Computed values

B-for-Hf substitution in amorphous Hf41Si11N48, site average
functional: RPBE on r²SCAN geometries
remark: not checked against measurements; a learned potential made the glass; sites were chosen for an easy hop of the host's atom
jump barrier into an adjacent hafnium vacancy: 1.38 eV

Au-for-Hf substitution in amorphous Hf41Si11N48, site average
functional: RPBE on r²SCAN geometries
remark: not checked against measurements; a learned potential made the glass; some hops end in hardly any well; sites were chosen for an easy hop of the host's atom
jump barrier into an adjacent hafnium vacancy: 0.61 eV